{"formula": "cubic Y2O3", "sg": "Ia-3", "case": "F on O's site next to Zr on Y's site, charge -1, spin 1/2, on the Y site with 6 O at a mean 2.28 Å, about C1 symmetry, nucleus: Y with 6 O at 2.24 to 2.39 Å, 3.77 Å from the atom with the most spin", "xc": "r²SCAN on HSE06 geometries", "∫(ρ↑ − ρ↓) dV over the atom's Voronoi cell [electrons]": 0.142}
{"formula": "rutile SnO2", "sg": "P42/mnm, tetragonal", "case": "Mn-on-Sn substitution (Mn(Sn)), charge 0, spin 3/2, about D2h symmetry, nucleus: Sn with 6 O at 2.05 to 2.08 Å, 3.15 Å from the atom with the most spin, mean of 2 alike", "xc": "HSE06 hybrid DFT", "∫(ρ↑ − ρ↓) dV over the atom's Voronoi cell [electrons]": 0.006, "atomic s spin population ρs (PAW sphere) [electrons]": 0.006, "Np↑ − Np↓ in the atom's PAW sphere [electrons]": 0.004}
{"formula": "HfZrO4", "sg": "Pc, monoclinic", "case": "defect pair of a La-on-Hf substitution and a F-on-O substitution (La(Hf)–F(O)), polar orthorhombic phase, Hf and Zr in alternate (001) planes, charge +1, spin 1/2, on the O site with 1 Hf and 2 Zr at a mean 2.11 Å, about C1 symmetry, nucleus: Hf with 7 O at 2.02 to 2.27 Å, 2.1 Å from the atom with the most spin", "xc": "PBEsol on HSE06 geometries", "remark": "a lower, rearranged state exists", "∫(ρ↑ − ρ↓) dV over the atom's Voronoi cell [electrons]": -0.008}
{"formula": "m-HfO2", "case": "defect pair of H in an interstitial position and a Ca-on-Hf substitution (H(i)–Ca(Hf)), charge 0, spin 1/2, about C1 symmetry, nucleus: Hf with 7 O at 2.04 to 2.24 Å, 3.45 Å from the atom with the most spin, mean of 2 alike", "xc": "DD-PBE0 on HSE06 geometries", "remark": "this charge is never the stable one", "∫(ρ↑ − ρ↓) dV over the atom's Voronoi cell [electrons]": -0.003}
{"formula": "4H-SiC", "case": "defect pair of a C interstitial and a vanadium-on-Si substitution, 4H polytype, charge +2, spin 1/2, on the quasi-cubic site of Si, about Cs symmetry, nucleus: Si with 4 C at 1.87 to 1.90 Å, 4.09 Å from the atom with the most spin, mean of 2 alike", "xc": "HSE06 hybrid DFT", "∫(ρ↑ − ρ↓) dV over the atom's Voronoi cell [electrons]": 0.011, "atomic s spin population ρs (PAW sphere) [electrons]": 0.001, "Np↑ − Np↓ in the atom's PAW sphere [electrons]": 0.005, "d-orbital spin population in the atom's PAW sphere [electrons]": 0.003}
{"formula": "zinc-blende SiGe", "sg": "F-43m", "case": "Sn on Ge's site next to a vacancy of Si, an ordered alloy, charge +1, spin 1/2, about Cs symmetry, nucleus: Si with 3 Ge at 2.39 to 2.44 Å and 1 Sn at 2.68 Å, 5.86 Å from the atom with the most spin", "xc": "PBEsol on HSE06 geometries", "remark": "sensitive to the k-mesh", "∫(ρ↑ − ρ↓) dV over the atom's Voronoi cell [electrons]": 0.053}
{"formula": "w-AlN", "case": "Co-on-Al substitution (Co(Al)), charge -2, spin 1, about C1 symmetry, nucleus: Co with 4 N at 2.06 to 2.14 Å, part of the defect and with the most spin", "xc": "r²SCAN on HSE06 geometries", "∫(ρ↑ − ρ↓) dV over the atom's Voronoi cell [electrons]": 1.900}
{"formula": "Si-I", "case": "defect pair of a substitutional Te impurity and a substitutional In impurity (Te(Si)–In(Si)), charge 0, spin 1/2, about C3v symmetry, nucleus: Si with 4 Si at 2.36 Å, 4.48 Å from the atom with the most spin, mean of 3 alike", "xc": "DD-PBE0 on HSE06 geometries", "remark": "the cell is far too small for this state", "∫(ρ↑ − ρ↓) dV over the atom's Voronoi cell [electrons]": 0.003}
{"formula": "zincblende GaP", "case": "defect pair of a P vacancy and a Zn-on-Ga substitution (V(P)–Zn(Ga)), charge +1, spin 1/2, about C3v symmetry, nucleus: P with 4 Ga at 2.32 to 2.39 Å, 2.32 Å from the atom with the most spin, mean of 6 alike", "xc": "r²SCAN on HSE06 geometries", "remark": "this charge is never the stable one", "∫(ρ↑ − ρ↓) dV over the atom's Voronoi cell [electrons]": 0.013}
{"formula": "Si2N2O", "sg": "Cmc21, orthorhombic", "case": "Ni-on-Si substitution (Ni(Si)), charge -1, spin 3/2, about C1 symmetry, nucleus: Si with 1 O at 1.59 Å and 3 N at 1.73 to 1.74 Å, 3.15 Å from the atom with the most spin", "xc": "r²SCAN on HSE06 geometries", "∫(ρ↑ − ρ↓) dV over the atom's Voronoi cell [electrons]": 0.011}
{"formula": "alpha-Al2O3", "sg": "R-3c", "case": "Hf on Al's site next to interstitial H, charge -1, spin 1/2, about C1 symmetry, nucleus: Hf with 1 H at 1.76 Å and 6 O at 2.07 to 2.21 Å, part of the defect and with the most spin", "xc": "DD-PBE0 on HSE06 geometries", "∫(ρ↑ − ρ↓) dV over the atom's Voronoi cell [electrons]": 0.593}
{"formula": "diamond-cubic Ge", "sg": "Fd-3m, cubic", "case": "Ga-vacancy complex (V(Ge)–Ga(Ge)), at the measured lattice, charge -2, spin 1/2, about Cs symmetry, nucleus: Ge with 3 Ge at 2.49 to 2.52 Å, with the most spin, mean of 2 alike", "xc": "DD-PBE0 on HSE06 geometries", "remark": "probably depends on the cell's size; sensitive to the k-mesh", "∫(ρ↑ − ρ↓) dV over the atom's Voronoi cell [electrons]": 0.135}